## KPrTe2 [R-3m]
r2SCAN+rVV10 results
isochoric specific heat at 298 K: 0.225 J/(g K)

## Cu2GeS3 (copper germanium sulphide) [Cmc2_1]
r2SCAN results
isochoric specific heat at 298 K: 0.457 J/(g K)

## CH10AlFN2O6P2 [Cmcm]
r2SCAN+rVV10 results
isochoric specific heat at 298 K: 1.03 J/(g K)

## jeppeite (potassium hexatitanate) [C2/m]
r2SCAN results
isochoric specific heat at 298 K: 0.690 J/(g K)

## LiC5H3O4N2·H2O [P1]
r2SCAN+rVV10 results
isochoric specific heat at 298 K: 1.11 J/(g K)

## Hg3OCl4 [P213]
r2SCAN results
isochoric specific heat at 298 K: 0.243 J/(g K)

## half-Heusler BiRhTi
r2SCAN results
isochoric specific heat at 298 K: 0.196 J/(g K)

## Lu2S3O12 [R-3c]
r2SCAN results
isochoric specific heat at 298 K: 0.431 J/(g K)

## MgSrGe [Pnma]
r2SCAN results
isochoric specific heat at 298 K: 0.386 J/(g K)

## Cr2S3 (dichromium trisulfide) [P2_1/m]
r2SCAN results
isochoric specific heat at 298 K: 0.545 J/(g K)

## Ag2Mn(BO3)2 [R-3]
r2SCAN+U results
isochoric specific heat at 298 K: 0.474 J/(g K)

## BiGaAlSe4 [P4/nnc]
r2SCAN+rVV10 results
isochoric specific heat at 298 K: 0.263 J/(g K)

## NaSmSe2 [R-3m]
r2SCAN+rVV10 results
isochoric specific heat at 298 K: 0.291 J/(g K)

## Sr2Zn(OH)6 [P21/c]
r2SCAN results
isochoric specific heat at 298 K: 0.681 J/(g K)

## Cd2TeS [R3m]
r2SCAN+rVV10 results
isochoric specific heat at 298 K: 0.248 J/(g K)

## NbScMg2O6 [R3]
r2SCAN results
isochoric specific heat at 298 K: 0.659 J/(g K)